Computed values

We ran r2SCAN on HSE06 geometries on a Fe–vacancy defect pair (FeGa–VN) in wurtzite gallium(III) nitride (P6₃mc) (charge +3, spin 5/2, about C3v symmetry, nucleus: Ga with 4 N at 1.93 to 1.95 Å, 5.0 Å from the atom with the most spin, mean of 3 alike) and found that its quadrupole coupling eQVzz/h of ⁶⁹Ga is -7.91 MHz and its net spin on the atom (in its Voronoi cell) is 0.001 electrons.